Computed values

Calculations on the point defect F_Se in cubic Zn4SeS3 (space group P-43m, cubic) (ordered alloy) with hybrid DFT (HSE06) yield a d_min(F–Zn), q = +1 of 2.06 Å, an off-center displacement of F (charge state +1) of 0.42 Å, a d_min(F–Zn), q = -1 of 1.96 Å and an off-center displacement of F (charge state -1) of 1.11 Å.